First-principles data

At the AM05 level, Bi2SbTe4 [Imma] (remark: doubtful: it includes the strain energy of another functional's geometry) shows a mixing enthalpy with respect to Cmmm Bi3Te4 and Cmmm Sb3Te4 of -0.867 meV per atom.